HISS predicts that oxygen vacancy with incorporated sulfur near the interface between amorphous SiO₂ and the amorphous InGaZnO₄ beneath it (0.8 Å into the amorphous InGaZnO4 from interface 1) (remark: one site in one model; one charge is only metastable; the passivant doesn't stay bonded at the defect; includes a wider rearrangement of the stack; an unsure charge correction; its depth differs with its charge; the same calculation in HSE06 missed its lab check) has a defect level (+6/+5) above EV of a-InGaZnO₄ of 5.10 eV. r²SCAN predicts that extra F atom at an interstitial site near the amorphous Al₂O₃/amorphous InGaZnO₄ interface (6.3 Å into the amorphous InGaZnO4 from interface 2, bonded to 2 In at charge +1, bonded to 2 In + 1 Zn at charge -1) (remark: one site in one model; one charge is only metastable; includes a wider rearrangement of the stack; the defect moves or rebonds away from this site; not converged with the cell's size; its depth differs with its charge; the same calculation in HSE06 missed its lab check) has a defect level (0/-1) above EV of a-InGaZnO₄ of -0.03 eV. HSE06 gives near-interface C_O plus F in an a-HfO₂/a-InGaZnO₄ stack (6.1 Å into the amorphous InGaZnO4 from interface 1) (remark: one site in one model; one charge is only metastable; includes a wider rearrangement of the stack; an unsure charge correction; this method missed its lab check) a defect level (+5/+4) above EV of a-InGaZnO₄ of 7.52 eV and a defect level (+5/+3) above EV of a-InGaZnO₄ of 4.16 eV.